HSE06 on r2SCAN geometries gives an In atom (bonded to 4 O and 1 H; to 4 O without the defect; 1.90 Å from the defect) at interstitial H (charge -1; as H on metal; nearest metals Zn at 1.7 Å, In at 1.9 Å, Ga at 2.9 Å, Zn at 3.4 Å and Zn at 3.5 Å) in a-InGaZnO (In:Ga:Zn = 1:1:2) (remark: such values missed their lab check, which had only other elements; a learned potential made the glass; usually not the lowest form at this charge) a C_Q(¹¹⁵In) of 272 MHz.

r2SCAN+rVV10 gives the reaction Si-H + NH3 → Si-NH2 + H2 of one molecule with one Si-H bond in hydrogenated amorphous silicon carbonitride (SiCN:H) with 21% H (modelled as Si46N32C26H28) (at one 1.49 Å bond picked as typical, with the attacked Si bonded to 1 H, 1 N and 2 C, and the leaving H to 1 Si, in the product) (remark: the glass is a bond-switching model; other bonds change too) a Si···N separation of the attacked centre and the guest molecule's N of 1.81 angstrom.

HSE06 on r2SCAN geometries gives a Ga atom (bonded to 4 O; 3.58 Å from the defect) at interstitial H (charge +1; as a hydroxyl; nearest metals Zn at 2.5 Å, In at 2.7 Å, Zn at 2.8 Å, Ga at 3.0 Å and Zn at 3.0 Å) in a-InGaZnO (In:Ga:Zn = 1:3:2) (remark: such values missed their lab check; a learned potential made the glass) a quadrupole interaction constant C_Q of the ⁷¹Ga nucleus of 8.9 MHz.

ωB97X-D3(BJ) predicts that gaseous Ni(CO)3(NH3)⁺ (doublet, cation of: amminetricarbonylnickel) has a net Hirshfeld charge on the Ni atom of 0.16 e, a lowest carbonyl ligand Hirshfeld charge q(CO) of 0.16 e, a highest sum of the C and O Hirshfeld charges within one carbonyl ligand of 0.18 e, a stockholder (Hirshfeld) charge on the ammine group of 0.33 e, a Hirshfeld spin population on the Ni atom of 0.91 and a minimum Hirshfeld spin population on a single CO ligand of 0.01.

CCSD(T)//ωB97X-D3(BJ) gives the gas-phase dissociative electron attachment e⁻ + Me2O → CH2OMe + H⁻ (parent molecule: dimethyl ether) (remark: not checked against measurements) a thermochemical reaction threshold ΔE(0 K) of 3.36 eV.

r2SCAN+rVV10//rev-vdW-DF2 gives adsorbed CH3NHCH2CH on Ni(111) (remark: the same calculation in rev-vdW-DF2 missed its lab check) a formation energy relative to CH4(g), NH3(g) and H2(g) of 2.41 eV.

PBEsol on r2SCAN geometries gives the (0001) I2 intrinsic stacking fault in BeO in P6_3mc, no. 186 (2% biaxial compressive strain in the plane) (remark: not checked against measurements) a fault energy per unit area of 50.4 mJ/m².

r2SCAN-D4/SMD//B3LYP-D4 gives GeH2(SiH3)–SiH3 + H2O (aqueous Ge–Si cleavage, SiGe cluster model) (+3 explicit H2O, pure H2O, direct, no adduct) (remark: this method missed its lab check) a relative Gibbs energy of the pre-reactive complex (25 °C, separated reactants as zero) of 21.6 kJ/mol, a free energy ΔG at 25 °C of the first activated complex, in which Ge-O forms as Ge-Si breaks, taking the separated reactants as zero of 197.2 kJ/mol, a Gibbs free energy of the intermediate (bond cleaved, new group on the central atom) relative to the separated reactants at 25 °C of 181.1 kJ/mol and a ΔG of the product complex vs. separated reactants (25 °C) of 31.7 kJ/mol.

HSE06 gives F on O's site next to interstitial H in HfZrO4 in Pc (an ordered alloy, in its lowest form at each charge) (remark: not checked against measurements) a lowest principal elastic dipole moment at charge 0 (positive sign: defect expands the lattice) of -1.1 eV, an intermediate eigenvalue of the elastic dipole tensor in charge state 0 (positive for lattice expansion) of 4.5 eV and an elastic dipole tensor, max. principal value (q = 0, > 0 for expansion) of 8.0 eV.

transition-state theory on rev-vdW-DF2//r2SCAN+rVV10 predicts that the reaction N-H* + Mo(NtBu)2(NMe2)2 → N-Mo(NtBu)(NHtBu)(NMe2)2* (Mo(NtBu)2(NMe2)2 = bis(tert-butylimido)bis(dimethylamido)molybdenum) on amorphous Si3N4 with surface densities of 4.3 NH2 and 4.3 NH per nm² (surface cell area 2.33 nm², p = 10 Pa) (remark: this method missed its lab check on sticking probabilities; a lower path may exist; its edge-sharing tetrahedra may be unusually reactive; one patch of a glass that a learned potential made; the slab has a lower form; with estimated vibrations) has a base-10 logarithm of the unimolecular rate constant from the adsorbed state in s⁻¹ at 250 °C of -3.4.

optB88-vdW//r2SCAN+rVV10 predicts that MoO2Cl2 adsorbed on a full inhibitor layer of acetic acid (bound by AcOH + OH* → C2H3O2* + H2O; 5.7 per nm²), less one molecule per cell, on wurtzite CoO(0001) with 5.7 bridging OH per nm² (a model of native cobalt oxide) (1.40 nm² surface unit cell) (remark: not checked against measurements; includes a rearrangement of the surface; this method nearly closes the oxide's gap) has an energy change on adsorption of the intact molecule (negative if bound) of -1.87 eV.

rev-vdW-DF2 predicts that Cu2P7 in C2/m (remark: on a k-mesh that can miss the band edges) has a calculated E_g of 0.68 eV.

ωB97X-D3(BJ) predicts that gaseous Ru(OAc)2⁻ (doublet, anion of: bis(acetato)ruthenium) has a zero point energy (ZPE) of 2.791 eV.

r2SCAN+rVV10 predicts that non-polar orthorhombic (Pbcn) Hf0.5Zr0.5O2 with Ce on 3.12% of the cation sites (stress-free, one quasi-random Zr16Hf15CeO64 cell) has an effective coordination number (ECN) of O of 2.9 and a mean bond length at O sites of 2.092 angstrom.

r2SCAN+rVV10 predicts that molybdenum cluster (n = 3) on a monolayer MoS2 support (no chemical reaction with the support) (remark: this method missed its lab check; the flat form isn't level) has an energy of the heaped or upright form less the flat-lying form of 0.32 eV.

r2SCAN + Boltzmann transport with a constant mean free path predicts that RbHg2 in Imma, no. 74 (relaxed using the r2SCAN functional, a the shortest axis and c the longest) (remark: this method missed its lab check; the bands' parts of the mean Hall coefficient nearly cancel, so unequal scattering could change even its sign) has an apparent carrier conc. n_Hall at 295 K (from magnitude of avg. R_H) of 2.09 ×10²² cm⁻³ and a μ_H/λ at 295 K (mean free path λ in nm) of 1.36 cm²/Vs.

r2SCAN+rVV10//rev-vdW-DF2 predicts that the reaction SiN(CH3)2* → N(CH3)2* + Si* on Si-terminated TiSi(210) (axes b < c < a) (remark: the same calculation in rev-vdW-DF2 missed its lab check) has an activation energy from the adsorbed reactant of 0.96 eV.

a collision-limit estimate on ωB97M-V//PBE0-D3(BJ) predicts that the gas-phase reaction AlCl3(py) → AlCl3 + pyridine (py: pyridine) (remark: not checked against measurements) has a log10(k∞,max/s⁻¹) at 200 °C of -0.7, a log10(k∞,max/s⁻¹) at 300 °C of 2.6 and a log10(k∞,max/s⁻¹) at 400 °C of 4.9.

ωB97M-V//ωB97X-D3(BJ) gives the gas-phase dissociative electron attachment e⁻ + BHBr2 → BHBr⁻ + Br (remark: not checked against measurements) a thermochemical reaction threshold ΔE(0 K) of 3.45 eV.

PBE0-D3(BJ)//ωB97X-D3(BJ) predicts that gaseous Ru(OH)4⁻ (quartet, anion of: tetrahydroxoruthenium) (remark: the doublet is spin-contaminated, so the true gap may differ much) has a change in electronic energy from quartet to doublet of 0.58 eV.

r2SCAN gives Ir in Fm-3m, no. 225 ([100] tensile test at a constant confining pressure of 8 GPa, other stresses relaxed, stress and strain measured from the hydrostatically compressed state) a lateral strain in the [010] direction at 1% elongation of -0.3 %, a lateral strain in the [010] direction at 2.5% elongation of -0.7 %, a lateral strain in the [010] direction at 5% elongation of -1.3 %, a lateral strain in the [010] direction at 7.5% elongation of -1.8 % and a lateral strain in the [010] direction at 10% elongation of -2.4 %.

r2SCAN on r2SCAN+rVV10 geometries predicts that an O atom (bonded to O and Si of the surface) of reacted atomic O (turned into HO2 (with OH from the slab, on Si)) on α-quartz SiO2(0001) with 9.7 geminal silanols per nm² (coverage 0.70 per nm²) (remark: other products may be lower; less sure, as electrons probably drifted into a level that the hole pulls down) has a q_Bader(O) with the core hole (hole charge included) of -0.42 e and a ΔN_Bader of the adsorbate (core-hole state minus ground state, overestimates charge transfer) of 0.61.

PBE0-D3(BJ)//ωB97X-D3(BJ) predicts that e + TiHF2 → F + TiHF+ + 2e (dissociative ionization, gas phase) (remark: not checked against measurements) has a thermochemical reaction threshold ΔE(0 K) of 13.89 eV.

r2SCAN-D4//ωB97X-D3(BJ) gives the unimolecular decomposition of AsFCl(g) to AsF(g) and Cl(g) (remark: not checked against measurements) a bond dissociation energy at 0 K of 3.40 eV.